Simulation summary

DFT (LDA) gives Bi₃Sb₉Se₁₀Cl₂Te₆ (space group P1, #1) (intermediate defect pair) (remark: doubtful: it includes the strain energy of another functional's geometry) an interaction energy of the pair (negative for attraction) of 0.079 eV.